Formula; Space group; System; Method; Remark; Result; experiment
Fe2Pt2Ni; I4mm; -; GGA-PBEsol; -; net magnetic moment μ 1.3 μB/atom; -
Sr₃GeSe; P3m1, #156; -; r²SCAN; -; V/N 35 A^3/atom; -
Ta₂ScLuO₈; P2, #3; -; HSE06; -; calculated minimum direct band gap 5.697 eV; -
Cu3Au-type Ni₃Mn; -; uniaxial [111] strain of +1%; GGA-PBE; -; "lattice parameter a 3.573 Å; ρ 8.409 g cm⁻³; average distance from each atom to its closest neighbor 2.517 Å; minimum first-shell distance around Mn 2.517 Å; maximum distance from Mn to its first-shell neighbors 2.537 Å; mean transverse strain ε_trans -0.188 %"; unstrained Ni3Mn (L1_2, Pm-3m): a = 3.59 Å
ZnCdMg₂O₄; P4/mmm, #123; +1.5% (001) biaxial strain; GGA-PBEsol; -; "strain energy 3.348 meV per atom; average of the two in-plane principal stresses (tension taken as positive) 3.541 GPa"; -
LaLu5Al2O12; Cm; -; SevenNet-0 (machine-learned potential); -; lowest q = 0 optical phonon frequency ν_opt (minus sign if imaginary) 63.75 cm^-1; -
zirconium disilicide; Fddd, #70; +3% equibiaxial strain in (001), other strain components zero; GGA-PBEsol; -; "density of states N(E) averaged over approximately E_F ± 0.2 eV 0.351 states/eV per atom; strain energy 27.79 meV per atom; average of the two in-plane principal stresses (tension taken as positive) 8.401 GPa"; -
GeSi₃C₄; P3m1, #156; -1.5% (0001) biaxial strain; GFN1-xTB (tight binding); -; "strain energy 7.808 meV per atom; average of the two in-plane principal stresses (tension taken as positive) -7.388 GPa"; -
ZnSn₂Se₃; P3̄m1, #164; -; PET-OMAD-S (machine-learned potential); -; "Hill shear modulus 20.07 GPa; Young's modulus (Voigt–Reuss–Hill average) 53.93 GPa; stiffness matrix element C11 73.42 GPa; stiffness matrix element C12 44.24 GPa; stiffness matrix element C13 47.48 GPa; stiffness matrix element C33 99.00 GPa"; -
MoW₂Si₆; C2/m, #12; -; GGA-PBEsol; -; "lattice parameter a 11.97 Å; lattice parameter b 4.530 Å; length of lattice vector c 4.522 Å; ρ 8.715 g cm⁻³; average distance from each atom to its closest neighbor 2.593 Å; β (conventional cell) 100.8 deg"; -
AlB5N6; P-62m; +3% uniaxial strain along [1-100]; LDA; -; "strain energy 16.85 meV per atom; σ (uniaxial, tension positive) 19.18 GPa"; -
magnesium tin nitride; P4̄m2, #115; -; revPBE; doubtful: it includes the strain energy of another functional's geometry; formation energy from the elements -0.2 eV atom⁻¹; -
Al₃Ti₂; R3̄m, #166; at the lattice parameters of Co₂Al₃; GGA-PBE; -; density of states N(E) averaged over approximately E_F ± 0.2 eV 0.913 states/eV per atom; -
InBN₂; P6̄m2, #187; -; rev-vdW-DF2; -; formation energy from the elements 1.0 eV atom⁻¹; -
WBaSb₂; I4/mmm, #139; -; MACE-MPA-0 (machine-learned potential); -; lowest q = 0 optical phonon frequency ν_opt (minus sign if imaginary) -82.97 cm^-1; -
TiSi; Cmmm; -; WC; -; lowest q = 0 optical phonon frequency ν_opt (minus sign if imaginary) 143.7 cm^-1; -